DFT results

According to GGA-PBEsol, a freestanding sheet of NiO2 (nickel dioxide) (biaxial strain ε_∥ = +1.5%) has a CBM depth below vacuum of 6.80 eV.
According to PBEsol+D3(BJ)-ATM+SOC, a freestanding sheet of Ga2SeS (remark: doubtful) has a CBM depth below vacuum of 3.81 eV.
At the HSE06 hybrid DFT level, a freestanding sheet of Pb2SSe shows a CBM depth below vacuum of 2.69 eV.
According to GGA-PBE, a freestanding sheet of Sn2STe has a CBM depth below vacuum of 3.51 eV.